Calculated properties

Compound; System; Functional; d(Ga–O) at the TS (bond formed) [Å]; d(H–O) at the TS (bond formed) [Å]; d(H–C) at the TS (bond formed) [Å]; R(O-H) in the transition-state geometry, shorter of the two bonds broken [Å]; Transition-state interatomic distance of the O–H bond broken in the reaction, larger of two values [Å]; d(Ga–C) at the TS (bond cleaved) [Å]
α-cristobalite SiO2(101) surface with a single-silanol density of 4.9 nm⁻²; "reaction O-GaMe2* + H2O → O-GaMe(OH)* + CH4 (co-reactant's ligand exchange; following O-H* + GaMe3 → O-GaMe2* + CH4; the grafted Ga is bonded to one O and one OH of the surface), cell cross-section 1.63 nm² parallel to the surface"; r2SCAN+rVV10; 1.92; 1.37; 1.33; 1.07; 1.33; 2.16